Calculated properties

We ran HSE06 hybrid DFT on Ca_Mo in MoAs₂ [C2/m] (x_Ca = 8.33%) and found that its density of electronic states g(E) within roughly 0.4 eV on either side of the Fermi level is 0.221 states/eV per atom.